Computed values

Ti diffusion along the (10-11)[1-210] symmetric tilt grain boundary in hcp Ru | r²SCAN (remark: this method missed its lab check) | substitutional titanium energy relative to the most stable titanium state there 0.00 eV | E(Ti_Ru + V_Ru pair) − E(most stable Ti state there) 1.93 eV
in-plane Ti diffusion in the Σ5 (310)/[001] symmetric tilt GB of BCC Mo | PBEsol (remark: the same calculation in r2SCAN missed its lab check) | substitutional titanium energy relative to the most stable titanium state there 0.00 eV | E(Ti_Mo + V_Mo pair) − E(most stable Ti state there) 1.84 eV | relative energy of the Ti interstitial or interstitialcy, referenced to the most stable Ti state there 2.06 eV